First-principles data

Calculations on an O atom (bonded to 1 In, 1 Ga and 1 Zn; 3.43 Å from the defect) at an O vacancy holding two H (charge 0; as two H on metals; the missing O was bonded to 2 In and 1 Ga; nearest metals Ga at 1.8 Å, In at 2.1 Å, In at 2.5 Å, Ga at 3.0 Å and Zn at 3.0 Å) in a-InGaZnO (In:Ga:Zn = 2:3:1) with LAK on r²SCAN geometries (remark: such values missed their lab check; a learned potential made the glass) yield a ¹⁷O NMR quadrupolar coupling parameter C_Q of -4.98 MHz. Calculations on a substitutional Zn impurity at the Mg site (Zn_Mg) in rock-salt MgO (charge +1, spin 1/2, about D2h symmetry, nucleus: O with 6 Mg at 2.08 to 2.12 Å, 3.0 Å from the atom with the most spin, mean of 4 alike) with r²SCAN on HSE06 geometries yield a ¹⁷O quadrupole coupling constant of -0.38 MHz and a spin-up minus spin-down electron count in the atom's Voronoi cell of 0.013 electrons. With rev-vdW-DF2, we obtain for the band of the antisymmetric C-H stretch of CH3 bonded to Al (4 modes per cell) at the reacting site after the step O-H* + AlMe3 → O-AlMe2* + CH4 on InGaZnO4 (amorphous, surface OH: 6.9 nm⁻²) (in-plane cell area of 1.2 nm²) (remark: not checked against measurements; one small patch, and a learned potential made the glass; the product may have lower forms) an IR intensity per cell with the field normal to the surface of 20 km/mol. With PBEsol with spin-orbit coupling, we obtain for a two-dimensional NbOCl2 monolayer with the NbOI2-type lattice (under -2% biaxial strain, relaxed from a polar initial structure) (remark: not checked against measurements; it has no polar well) an energy of the valence band top at S measured from the vacuum level above of -5.919 eV and a conduction band edge at Γ with respect to the vacuum level above the slab of -5.276 eV. Calculations on the recoil ejection of AsCl from the surface of surface obtained by adding 1.5 Cl atoms per nm² to the bare (110) face of GaAs (COM kick to AsCl along the outward normal, 3 As-Ga bonds to slab, group's As at depth 1.99 Å from topmost atom, A_cell = 1.35 nm², T = 0 K) with HSE06 on r²SCAN geometries (remark: not checked against measurements) yield an E_removal (neutral AsCl to infinite separation, unrelaxed) of 4.52 eV. Calculations on the reaction TiO(CH3CH(CH3)O)3* → TiO(CH3CH(CH3)O)2* + CH3CH(CH3)O* on N/Ti-terminated TiN(100) with harmonic transition-state theory on optB88-vdW//rev-vdW-DF2 (remark: the same calculation in rev-vdW-DF2 missed its lab check on barriers) yield a log10 k_f(200 °C) in s⁻¹ of -2.1, a log10 k_f(300 °C) in s⁻¹ of 0.5, a log10 k_f(400 °C) in s⁻¹ of 2.3 and a log10 k_b (s⁻¹ per site, unit coverages) at 300 °C of 7.7. Calculations on a C atom (in C13H17O4Zr; bonded to H, 2 C and Zr; C-C 1.41 to 1.42 Å, C-Zr 2.52 Å; one of 4 alike) of the adsorbed product of the step O-Zr(MeCp)2(OMe)* + O3 → O-Zr(MeCp)(OMe)(MeCpO3)* (earlier: Zr(MeCp)2Me(OMe) binds at O-H and loses Me as CH4) on OH-terminated α-cristobalite SiO2(101) bearing 4.9 single Si–OH groups per square nanometer (at a coverage of 0.61/nm²) with r²SCAN on r²SCAN+rVV10 geometries (remark: the product may have lower forms) yield a net Bader charge of the carbon atom in the ground state of -0.23 e, a Bader charge of C with the core hole (hole charge included) of -1.26 e, a screening electrons gained by the adsorbate with the core hole (Bader count, which overstates charge transfer) of 0.11 and a spread of the C 1s initial-state shifts across like atoms (highest minus lowest) of 0.29 eV. Calculations on GaN (wurtzite), Ca content 16.7% and Hf content 16.7% of cation sites (0% biaxially strained (0001) film, disorder represented by a single Ga32Ca8Hf8N48 SQS, concerted polarization flip through the flat-layered hexagonal structure) with r²SCAN+rVV10 yield a mean anion–cation relative displacement of 1.205 Å and a mean effective charge of an anion over its switching displacement of -3.04 e. Calculations on an extra Rh atom in amorphous Ta3N5 (Fermi level at mid-gap) with DD-PBE0 on r²SCAN geometries (remark: not checked against measurements; a learned potential made the glass) yield a lowest-energy charge state of 3 e. With HSE06, we obtain for In on Hf's site next to La on Hf's site in monoclinic HfO2 in P21/c (charge -1, spin 1/2, about C1 symmetry, nucleus: Hf with 7 O at 2.01 to 2.34 Å, 2.17 Å from the atom with the most spin) (remark: this charge is never the stable one; the isotropic part lacks core polarization) a ¹⁷⁷Hf A-tensor eigenvalue of smallest magnitude of -24.1 MHz, a principal component of A(¹⁷⁷Hf) with the second-largest magnitude of -25.3 MHz and a principal component of A(¹⁷⁷Hf) with the largest absolute value of -27.1 MHz. With r²SCAN, we obtain for a Zn atom (neighbours O at 1.94, 1.96 and 2.03 Å; H at 1.66 Å; nearest metal Zn at 2.95 Å; 1.66 Å from the defect) at an O vacancy holding one H (charge +1; as H on metal; the missing O was bonded to 4 Zn; nearest metals Zn at 1.8 Å, Zn at 1.8 Å, Zn at 2.0 Å, Zn at 2.4 Å and Zn at 3.1 Å) in amorphous In-Zn oxide (In:Zn = 1:2) (remark: such values missed their lab check; a learned potential made the glass) a ⁶⁷Zn C_Q of -13.1 MHz and a η (EFG) of 0.81. Calculations on the gas-phase oxidative addition Rh(MeCp) + SiHCl3 → RhH(SiCl3)(MeCp) with PW6B95-D3(BJ)//ωB97X-D3(BJ) (remark: the same calculation in ωB97M-V missed its lab check on transition metals' reaction enthalpies; an atom bridges the metal and another atom in the product) yield a molar reaction enthalpy Δ_rH at T = 298 K of -216.9 kJ mol⁻¹.